Computed values

crystal	space group	theory	relative energy (rutile phase = 0) [meV per atom]
MgH2	Pnma	DFT-PBE	82.26